Computed values

[SCAN] ZrGeO4 (R-3m, #166): electron effective mass = 0.72 m_e
[rev-vdW-DF2] Mo4STe7 (Cm, #8): electron effective mass = 0.61 m_e
[r2SCAN] YGaAl2N4 (P-42m, #111): electron effective mass = 0.25 m_e
[vdW-DF-cx] YScIn2N4 (Cm, #8), +1.5% shear strain between [001] and [010]: electron effective mass = 0.15 m_e
[PBEsol] InAl3O6 (R3, #146): electron effective mass = 0.36 m_e
[RPBE] CsBa2PBr2 (P-6m2, #187): electron effective mass = 0.46 m_e
[PBEsol] LiAsF6 (R-3, #148): electron effective mass = 1.22 m_e
[PBE] Al3GaSb2As2 (Cmm2, #35) (remark: doubtful): electron effective mass = 0.13 m_e